First-principles data

r²SCAN+rVV10 run on Ge(111)-H surface with 1.6 nm⁻² of additional adsorbed H on top of one H per top Ge atom, surface unit cell of 1.25 nm² (remark: a rebuilt layer, which a real surface needn't reach) finished: number of broken back bonds in the cell = 1
r²SCAN+rVV10 run on α-quartz SiO2(10-10) with 7.6 vicinal silanols per nm², after adsorbing 3.1 HF per nm², surface unit cell of 1.31 nm² finished: number of broken back bonds in the cell = 0